{"formula": "(-111)-oriented monoclinic HfO2 after surface hydroxylation (2.3 × 10¹⁴ terminal and 2.3 × 10¹⁴ bridging OH groups/cm²)", "case": "O atom (in C5CrO5; bonded to C; O-C 1.15 Å) of the adsorbed product of the step Cr(CO)6 → Cr(CO)5* + CO, coverage = 0.76/nm2", "xc": "HSE06 ΔSCF on r²SCAN+rVV10 geometries", "remark": "not checked against measurements; the product may have lower forms; less sure, as electrons probably drifted into a level that the hole pulls down", "O 1s core-level shift (CLS) from the line of O bound to C in gas-phase Cr(CO)6 [eV]": -1.76}
{"formula": "a-Si3N4 surface model with 4.3 NH2 sites and 4.3 NH sites per nm²", "case": "etch step (*N)3Si(NH2) + HF(g) + NH3(g) → (*N)2SiF(NH2) + *NH + NH3(g) (HF breaking the Si-N back bond, with NH3 as the proton's relay), surface Si with pre-reaction bonds to N of 1.73, 1.73, 1.79 and 1.79 Å, of which the 1.79 Å one breaks, lateral cell area 1.16 nm²", "xc": "HSE06-D3(BJ)//r²SCAN+rVV10", "remark": "not checked against measurements; one patch of a glass that a learned potential made; one site of one small amorphous model; the product has a lower form; the surface is metastable, as it has a lower form", "ΔE_rxn (separated reactants → separated products, best site found) [eV]": -1.98}
{"formula": "corundum (aluminium oxide)", "case": "rhodium substituting for aluminum, charge +2, spin 1, about C1 symmetry, nucleus: Rh with 6 O at 1.84 to 1.98 Å, part of the defect and with the most spin", "xc": "PBEsol on HSE06 geometries", "remark": "transition-metal guests' couplings missed their lab check; the orbital term is left out, and may be large", "isotropic hyperfine constant a_iso of rhodium-103 [MHz]": 22.3, "anisotropic ¹⁰³Rh hyperfine constant b (A∥ = a + 2b) [MHz]": -9.13}
{"formula": "aqueous reaction HF + C6H8O3Si (SMILES O[Si](O)(O)c1ccccc1) → SiF(OH)3 + C6H6 (SMILES c1ccccc1)", "case": "1 M in pure H2O, no dissociation, no explicit solvent waters", "xc": "ωB97M-V/C-PCM//B3LYP-D4", "remark": "checked against only a few measurements", "Gibbs free energy of reaction at 25 °C [kJ mol⁻¹]": -145.5}
{"formula": "zinc-blende Si0.5Ge0.5", "case": "chromium substituting for silicon, an ordered alloy, charge -1, spin 3/2, about C3v symmetry, nucleus: Ge with 3 Si at 2.36 to 2.37 Å and 1 Cr at 2.45 Å, 2.45 Å from the atom with the most spin", "xc": "r²SCAN on HSE06 geometries", "remark": "may be spin-contaminated", "net unpaired spin inside the atomic Voronoi polyhedron [electrons]": 0.004}
{"formula": "non-crystalline In-Zn oxide of metal composition In:Zn = 1:2", "case": "O atom (bonded to 4 Zn; 2.72 Å from the defect) at interstitial H (charge -1; as H on metal; nearest metals Zn at 1.7 Å, Zn at 1.7 Å, Zn at 2.6 Å, Zn at 2.7 Å and Zn at 2.9 Å)", "xc": "LAK on r²SCAN geometries", "remark": "such values missed their lab check; a learned potential made the glass; usually not the lowest form at this charge; includes a lasting rearrangement of the glass", "¹⁷O quadrupolar coupling constant C_Q [MHz]": 2.53}
{"formula": "*CH3 + *O → *CH2 + *OH on Rh(100)", "xc": "harmonic transition-state theory on rev-vdW-DF2", "remark": "this method missed its lab check on barriers", "200 °C forward rate constant per site at unit coverages, log10(k/s⁻¹)": 3.2, "300 °C forward rate constant per site at unit coverages, log10(k/s⁻¹)": 4.8, "400 °C forward rate constant per site at unit coverages, log10(k/s⁻¹)": 5.8, "log10 of the reverse rate constant in s⁻¹ at 300 °C, per site at unit coverages": 2.8}
{"formula": "bare β-Ga2O3(010) slab", "case": "etch step *GaF + HF(g) → *GaF-F + H (on 1 O), where F is shared with Ga (HF splitting its H-F bond; once the site has reacted with 1 HF), computational cell spanning 1.37 nm² in the surface plane", "xc": "RPBE//r²SCAN+rVV10", "remark": "not checked against measurements; a surface atom is also pulled from its site; the surface is metastable, as it has a lower form", "reaction energy from separated reactants to product [eV]": -0.93}
{"formula": "uncoated rutile-phase TiO2(110)", "case": "ordered monolayer of the thiol C11H24OS (R-SH → RS* + H*, R = 11-hydroxyundecyl, H* on a surface anion), packing density 2.61 molecules/nm², 1 per supercell", "xc": "rev-vdW-DF2", "remark": "this kind of calculation missed its lab check; sensitive to the slab's thickness; such tilts were far too large", "tail tilt angle θ from the surface normal [°]": 64}
{"formula": "SiO2 on Si(001) under 1.5% biaxial compression", "case": "O atom (bonded to 2 Si at 1.60 to 1.71 Å with an angle of 140°; 3.0 Å from the defect's centre; 1.8 Å into the amorphous SiO2 from the interface) at interstitial O (charge -1; spin moment 1 μB; 4.1 Å into the amorphous SiO2 from the interface) in a stack", "xc": "HSE06 ΔSCF", "remark": "atoms' shifts narrowly missed their lab check; one small model of the interface; the mean of any spin-split line; includes a wider rearrangement of the stack; atoms move off their sites; a lower structure may be missing; not converged with the cell's size", "change in the same atom's O 1s binding energy on introducing the defect [eV]": -1.79}
{"formula": "thermal-mode ALD of NiSi, step 1 NiCl2, step 2 SiH3N(CH3)2, on the NiSi(111) growth surface with both Ni and Si in the terminating layer", "case": "doses: 10 Pa for 2 s then 100 Pa for 10 s, with 5 s purges", "xc": "a mean-field microkinetic model on r²SCAN+rVV10//rev-vdW-DF2 (worse than guessing on published processes)", "remark": "this model missed its lab check; growth may be false or begin too cold, as the functionals may put it too far downhill; growth from the precursor alone may be false; some by-products' volatility is assumed; saturation is unsure, as dense layers rebuild the surface; self-limited growth, off the film's composition, with solid C favoured; not yet steady", "net GPC (Ni, 200 °C) [atoms/nm²]": 0.85, "net GPC (Si, 200 °C) [atoms/nm²]": 1.4}
{"formula": "monoclinic ZrO2", "sg": "P21/c", "case": "Sb on Zr's site, net spin 1 μB at charge 0 and 0 μB at charge -1", "xc": "r2SCAN meta-GGA", "remark": "one charge is never the lowest (negative U); the host also self-traps holes; such values missed their lab check", "PL band width W(0 K) for hole capture by the -1 state [eV]": 0.51}
{"formula": "gaseous GaH2(AsH3)", "case": "name: (arsine)dihydridogallium", "xc": "binary-encounter-Bethe (BEB) theory on G0W0 levels//ωB97X-D3(BJ)", "remark": "not checked against measurements", "total cross section for ionization by electron impact at 8 eV [Å²]": 0.281, "total cross section for ionization by electron impact at 10 eV [Å²]": 0.734, "total cross section for ionization by electron impact at 12 eV [Å²]": 1.45, "total cross section for ionization by electron impact at 15 eV [Å²]": 2.80, "total cross section for ionization by electron impact at 20 eV [Å²]": 5.26, "total cross section for ionization by electron impact at 30 eV [Å²]": 8.16}
{"formula": "cubic Y2O3", "sg": "Ia-3", "case": "Hf on Y's site next to Hf on Y's site, charge 0, on the Y site with 6 O at 2.25 to 2.33 Å, atom: Hf with 6 O at 2.02 to 2.21 Å, part of the defect", "xc": "r2SCAN meta-GGA", "ground-state Bader charge of Hf [e]": 2.59}
{"formula": "amorphous multicomponent oxide with In, Ga and Zn cations in a mole ratio of 2:1:2", "case": "O atom (bonded to 3 In and 1 Zn; 3.32 Å from the defect) at interstitial H (charge -1; as a hydroxyl; nearest metals In at 2.6 Å, Zn at 2.6 Å, Zn at 2.6 Å, In at 2.7 Å and In at 2.8 Å)", "xc": "HSE06 on r²SCAN geometries", "remark": "such values missed their lab check; a learned potential made the glass; it may ionize in a larger cell; metals trap two of the electrons, and in HSE06 such forms are almost never as stable as charge +1", "¹⁷O quadrupolar coupling constant C_Q [MHz]": 1.80}
{"formula": "fully passivated Si(100)-2×1 with one OH on each dimer atom along one side of the row and one H on each along the other", "case": "band of the antisymmetric Mo-O stretch of O bonded to Mo (one mode per cell) at the reacting site after the step O-H* + O-MoO2Cl* → (O)2MoO2* + HCl (earlier: MoO2Cl2 binds at O-H and loses Cl as HCl), cell covering 1.2 square nanometres", "xc": "DFT (PBEsol)", "remark": "not checked against measurements; the product may have lower forms", "IR intensity per cell with the field normal to the surface [km/mol]": 59}
{"formula": "α-quartz GeO2", "sg": "P3121", "case": "N on O's site next to N on O's site, charge 0, atom: Ge with 3 O at 1.75 to 1.77 Å and 1 N at 1.85 Å, 1.9 Å from the defect", "xc": "PBEsol ΔSCF on r²SCAN geometries", "remark": "such values missed their lab check", "Ge 2p binding energy shift with respect to the pristine bulk [eV]": 0.00}
{"formula": "hydrogen-passivated germanium (001) surface with 2×1 periodicity", "case": "reaction Si2H6(g) + H* → Si2H5* + H2(g) (exchange with a surface group; the molecule's Si atom gives one of its own H atoms to the leaving group, and takes the surface's) at a surface Sn atom next to Ge, cell cross-section 2.56 nm² parallel to the surface", "xc": "transition-state theory on ωB97M-V//r²SCAN+rVV10", "remark": "not checked against measurements", "common logarithm of the barrier-crossing frequency per free site, in s⁻¹, from the gas at 1 Torr and 300 °C": -12.8, "common logarithm of the barrier-crossing frequency per free site, in s⁻¹, from the gas at 1 Torr and 400 °C": -10.3, "common logarithm of the barrier-crossing frequency per free site, in s⁻¹, from the gas at 1 Torr and 500 °C": -8.5, "log10 of the rate constant in s⁻¹ from the adsorbed state at 300 °C": -5.8, "log10 of the rate constant in s⁻¹ from the adsorbed state at 400 °C": -2.9, "log10 of the rate constant in s⁻¹ from the adsorbed state at 500 °C": -0.7}
{"formula": "4H-carborundum", "case": "defect pair of a silicon-on-carbon antisite and a silicon-on-carbon antisite, 4H polytype, charge +1, spin 1/2, on the hexagonal site of C and the hexagonal site of C, about Cs symmetry, nucleus: C with 4 Si at 1.87 to 1.90 Å, 3.22 Å from the atom with the most spin, mean of 2 alike", "xc": "HSE06 hybrid DFT", "A_iso(¹³C) [MHz]": 16.4, "¹³C anisotropic hyperfine parameter b (A∥ = a + 2b) [MHz]": 10.2, "net unpaired spin inside the atomic Voronoi polyhedron [electrons]": 0.088, "PAW-sphere s spin population of the atom [electrons]": 0.004, "p contribution to the site's PAW-sphere spin magnetisation [electrons]": 0.055}
{"formula": "amorphous In-Ga-Zn oxide (In:Ga:Zn = 1:2:1)", "case": "O atom (bonded to 2 In and 2 Ga; 3.47 Å from the defect) at an O vacancy with one H 3.9 Å away (charge -1; as H on metal; the missing O was bonded to 1 In, 2 Ga and 1 Zn; the metals nearest to the vacant site are Ga at 1.8 Å, In at 2.0 Å, In at 2.2 Å, Zn at 2.5 Å and In at 3.2 Å)", "xc": "LAK on r²SCAN geometries", "remark": "such values missed their lab check; a learned potential made the glass; the structure isn't a minimum in HSE06; metals trap two of the electrons, and in HSE06 such forms are almost never as stable as charge +1; the sign means little, as η is near 1", "¹⁷O quadrupolar coupling constant C_Q [MHz]": 2.72}
{"formula": "fluorinated ZnO(10-10) (wurtzite) with F at 11.9 per nm²", "case": "C atom (in C3H9Si; bonded to 3 H and Si; one of 3 alike) of reacted SiMe3Cl (split into C3H9Si (on F) and Cl (on Zn)), coverage = 0.75/nm2", "xc": "PBEsol ΔSCF on r²SCAN+rVV10 geometries", "remark": "not checked against measurements; the surface is metastable, as it has a lower form; other products may be lower", "C 1s XPS chemical shift vs. C bonded to 3 H and one Si in gas-phase TMCS [eV]": -0.27}
{"formula": "zirconium disilicide", "sg": "Cmcm", "case": "vacancy-mediated iridium diffusion, on Zr's site, paired with a Zr vacancy, axes c < a < b", "xc": "r2SCAN meta-GGA", "remark": "not checked against measurements", "impurity–vacancy binding energy (positive if attractive) [eV]": 0.37}
{"formula": "a regular Ga-O bond near the interface of amorphous SiO2 on β-Ga2O3(-201)", "case": "0.0 Å into the β-Ga2O3 from interface 1, total charge 0, reaction: Ga-O + H2O → Ga-OH + H-O", "xc": "HSE06 hybrid DFT", "remark": "one path at one site in one model; the bonds that change differ from those named; not checked against measurements", "energy of the initial state with respect to the neutral site plus free H2O [eV]": -0.10, "apparent reaction barrier measured from the isolated neutral site and gaseous H2O [eV]": 0.23, "EFS relative to neutral site + H2O(g) [eV]": -0.58}
{"formula": "reaction Ru(EtCp)(dmpd)* → Ru(dmpd)* + (EtCp)* on Ru(10-15) precovered with 11.8 H per nm²", "case": "1.69 nm² cell, dmpd: 2,4-dimethylpentadienyl", "xc": "RPBE//rev-vdW-DF2", "remark": "the barrier may be far too high, as the path may not begin at the reactant's lowest pose; DFT didn't follow the whole path; the reactant is unbound in this method, so this means little", "activation energy from the adsorbed reactant [eV]": 1.88}
{"formula": "ZB gallium(III) arsenide", "case": "defect pair of beryllium substituting for gallium and tin substituting for gallium, ground-state configuration in each charge state", "xc": "DD-r²SCAN", "Ω_rel at q = 0 [Å³]": -1.4, "biaxial strain coefficient of the defect formation energy ((001) plane, tensile positive), lowest value over all orientations, charge state 0 [meV/%]": 7, "max. slope of formation energy vs. (001) biaxial tensile strain across orientational variants of the defect, charge 0 [meV/%]": 8, "strain derivative of the defect formation energy under uniaxial tension along [110], charge state 0 [meV/%]": 4}
{"formula": "charge-compensated Tb-doped HfO2, space group Pbcn (No. 60), 6.25% cation-site doping, 1.56% of O sites vacant", "case": "unstressed, disorder represented by a single Hf30Tb2O63 quasirandom cell", "xc": "r2SCAN meta-GGA", "remark": "not checked against measurements", "shortest pseudocubic lattice parameter [angstrom]": 4.950, "intermediate pseudo-cubic cell parameter [angstrom]": 5.232, "long-axis lattice parameter of the pseudocubic cell [angstrom]": 5.709}
{"formula": "amorphous multicomponent oxide with In, Ga and Zn cations in a mole ratio of 3:1:1", "case": "O atom (bonded to 2 In and 1 Ga at 1.83 to 2.08 Å), quenched sample no. 5, free of defects", "xc": "r²SCAN with semicore states", "remark": "such values missed their lab check; a learned potential made the glass", "¹⁷O quadrupolar coupling constant C_Q [MHz]": 5.33}
{"formula": "α-cristobalite SiO2(101) with 4.9 single silanols per nm²", "case": "band of the O-H stretch of OH bonded to Hf (the 2nd highest in wavenumber of 3 such; one mode per cell) at the reacting site before the step Hf-O-H* + Ti(OMe)4 → Hf-O-Ti(OMe)3* + MeOH (earlier: HfCl4 binds at O-H and loses Cl as HCl, then H2O replaces the grafted group's Cl with OH, releasing HCl (three times)), 1.6 nm² cell", "xc": "rev-vdW-DF2", "remark": "not checked against measurements", "IR intensity per cell with the field normal to the surface [km/mol]": 0.9}
{"formula": "amorphous In-Ga oxide (In:Ga = 1:1)", "case": "O atom (bonded to 3 In and 1 Ga; 3.57 Å from the defect) at an O vacancy (charge 0; the missing O was bonded to 3 In and 1 Ga; nearest metals Ga at 1.6 Å, In at 2.1 Å, In at 2.6 Å, In at 2.6 Å and Ga at 3.6 Å)", "xc": "r2SCAN meta-GGA", "remark": "not checked against measurements; a learned potential made the glass; with the core hole its sign may differ", "initial-state O 1s binding energy relative to the average for oxygen in the defect-free film [eV]": 0.68, "initial-state contribution to the O 1s binding energy shift, referenced to the same atom with no defect present [eV]": 0.04}
{"formula": "YAG (yttrium aluminum garnet)", "sg": "Ia-3d", "case": "cadmium substituting for yttrium, chemical potentials referenced to the elemental phases", "xc": "rev-vdW-DF2 with HSE06 band edges", "remark": "not checked against measurements", "ΔHf (EF = E_VBM + Eg/2) [eV]": 6.88, "equilibrium charge state for a mid-gap Fermi level [e]": -1}
{"formula": "molybdenum monocarbide", "sg": "P-6m2", "case": "Cr solute, rich limits from the elemental reference phases or the onset of spontaneous vacancy formation, neglecting secondary compound phases", "xc": "optB86b-vdW on r²SCAN geometries", "remark": "not checked against measurements", "equilibrium activation energy for diffusion by the interstitial mechanism, relative to its most stable site (Mo-rich limit) [eV]": 7.26, "equilibrium activation energy for diffusion by the interstitial mechanism, relative to its most stable site (C-rich limit) [eV]": 7.71}
{"formula": "Sr,W co-doped antipolar orthorhombic Pbca Hf0.5Zr0.5O2 with 3.12% Sr and 3.12% W on the cation sites", "case": "unstressed, disorder represented by a single Hf15Zr15SrWO64 quasirandom cell", "xc": "HSE06 on r²SCAN+rVV10 geometries", "remark": "not checked against measurements", "energy above the polar orthorhombic phase (Pca2_1) [meV per formula unit]": -9.9}